First-principles data

r²SCAN predicts that sulfur substituting for silicon with added hydrogen close to the interface between Si₃N₄ and Si(001) (Si side of interface 1, d = 3.3 Å) (remark: one site in one model; not checked against measurements) has a binding energy (positive if bound) relative to interstitial H 8.5 Å into the Si (Fermi level at the VBM of Si) of 0.70 eV and a binding energy (positive if bound) relative to interstitial H 8.5 Å into the Si (Fermi level at mid-gap of Si) of 1.45 eV.